Computed values

Within r²SCAN+rVV10, monoclinic C16H12N2O5Pb (010) (#15) (outermost layer 2 O, subsurface 2 H, from the bulk band edges) is found to have a VBM depth below vacuum of 5.78 eV.
hexagonal Bi3Ba5 (10-11) (#193) (outermost layer Bi, subsurface half a layer of Ba and Ba, from the bulk band edges) was studied in DFT-HSE06, where its VBM depth below vacuum equals 3.12 eV.
Within DFT-HSE06, cubic barium difluoride (110) (#225) (outermost layer BaF2, subsurface BaF2, from the bulk band edges) is found to have a VBM depth below vacuum of 8.11 eV.
Within DFT-r2SCAN, the (001) surface of Ba2Si3O8 (P21) (ending in O over Ba, from the bulk band edges) is found to have a VBM depth below vacuum of 5.57 eV.
trigonal Al3TbCl12 (10-12) (#151) (outermost layer Cl, subsurface 2 Cl, from the bulk band edges) was studied in DFT-HSE06 (remark: 4f levels left out), where its VBM depth below vacuum equals 9.03 eV.
Within DFT-HSE06, monoclinic Ba2AgP2O8 (001) (#12) (outermost layer O, subsurface O and Ba, from the bulk band edges) is found to have a VBM depth below vacuum of 6.49 eV.
The (110) surface of HgCdTe2 (Pmn21) (ending in HgCdTe2 over HgCdTe2, from the bulk band edges) was studied in DFT-HSE06, where its VBM depth below vacuum equals 5.47 eV.
rhombohedral WMn3O6 (02-21) (#148) (outermost layer O, subsurface Mn2O, from the bulk band edges) was studied in r²SCAN+U, where its VBM depth below vacuum equals 5.13 eV.